{"compound": "TaNb2N3", "space_group": "Imm2", "method": "GGA-PBEsol", "remark": "doubtful: two programs disagree under PBEsol", "enthalpy of formation [eV/atom]": -1.30}
{"compound": "TaPtS3Se", "space_group": "P3m1", "method": "HSE", "remark": "doubtful: it includes the strain energy of another functional's geometry", "enthalpy of formation [eV/atom]": -0.72}